Calculated properties

crystal, system, method, remark, result
TiCl4 + bare diamond(100)-(2×1) symmetric-dimer system, "coverage 0.99 per nm², intact", RPBE-D3//r²SCAN+rVV10, "the same calculation in r2SCAN+rVV10 missed its lab check; partly dissociated, with a bond stretched by over 18%", "energy of adsorption, negative when adsorption is favorable -1.36 eV"
"aqueous conversion of [Zr(HPO4)(OH)2(H2O)3] (pentagonal bipyramidal, singlet, ligand bound by 2 phosphoryl O, protonated at phosphoryl O) to [Zr(HPO4)(OH)2(H2O)3] (octahedral, singlet, ligand bound by 1 phosphoryl O, protonated at phosphoryl O)", "ligand, in any protonation state: phosphate", r²SCAN-D4/SMD//B3LYP-D4 with no outer waters, not checked against measurements, ΔG°(25 °C) 5.2 kJ/mol
the gas-phase dissociative ionization e⁻ + InCl2(NC4H8) → InCl2⁺ + NC4H8 + 2 e⁻, ligand: pyrrolidino, r²SCAN-D4//ωB97X-D3(BJ), not checked against measurements, thermochemical onset at 0 K 10.26 eV
amorphous InGaZnO4 of low density (5.53 g/cm³), "O atom (bonded to 3 In and 1 Zn; 3.78 Å from the defect) at an O vacancy (charge +2; the missing O was bonded to 3 In and 1 Zn; nearest metals In at 2.2 Å, In at 2.4 Å, In at 2.8 Å, In at 3.3 Å and Zn at 3.5 Å)", LAK on r²SCAN geometries, such values missed their lab check; a learned potential made the glass; includes a lasting rearrangement of the glass, ¹⁷O quadrupolar coupling constant C_Q 2.43 MHz